First-principles data

compound; space group; method; electronic band gap at the PBE0 level [eV]; expt.
ordered Sr₀.₅Ca₀.₅SiN₂; P2₁, monoclinic; PBE0; 5.41; -
Ca₂H₁₃B₃; P1, triclinic; PBE0; 6.19; -
CoCuNa₂F₆; P-1, triclinic; PBE0; 4.22; -
EuSiF₆; R-3m, rhombohedral; PBE0; 5.41; -
MnB₂O₄; P2₁, monoclinic; PBE0; 6.54; -
LiMn2F5; Cmcm; PBE0; 5.69; -
Li2CoSiO4; Pmn21; PBE0; 5.77; -
MnCdO₂; C2/m, monoclinic; PBE0; 1.85; -
B2 CsI; -; PBE0; 5.64; band gap = 6.4 eV (host lattice of activated phosphor)